DFT results

LDA run on polar orthorhombic (Pca21) Hf0.5Zr0.5O2 with Sc on 6.25% of the cation sites and P on 6.25% of the cation sites, stress-free, one quasi-random Hf14Zr14Sc2P2O64 cell, single domain, axis 1 the long one and 3 along the polarization as counted from fluorite (remark: not checked against measurements; uncertain, as one strain is very soft; linear only in small strains) finished: 31 component of the piezoelectric strain tensor d = 0.8 pm/V, 32 component of the piezoelectric strain tensor d = -4.0 pm/V, 15 component of the piezoelectric strain tensor d = 2.8 pm/V, 24 component of the piezoelectric strain tensor d = 9.9 pm/V